compound	space group	case	method	calculated bandgap [eV]
PtRhB2	I-4m2	-	PBEsol+DMFT	0.00
Cd₂MgHg₂ZnS₆	#8	ε_biax = -1% in the (001) plane	DD-RSH-CAM	2.31